{"compound": "amorphous InGaZnO4 of low density (5.24 g/cm³)", "system": "O atom (bonded to 1 In, 1 Ga and 2 Zn; to 1 In, 1 Ga and 1 Zn without the defect; 3.09 Å from the defect) at interstitial H (charge -1; as a hydroxyl; nearest metals Ga at 2.4 Å, Zn at 2.8 Å, In at 2.9 Å, Ga at 3.0 Å and Ga at 3.2 Å)", "method": "LAK on r²SCAN geometries", "remark": "such values missed their lab check; a learned potential made the glass; it may ionize in a larger cell; metals trap two of the electrons, and in HSE06 such forms are almost never as stable as charge +1; includes a lasting rearrangement of the glass", "nuclear quadrupole coupling constant C_Q of ¹⁷O [MHz]": -2.76}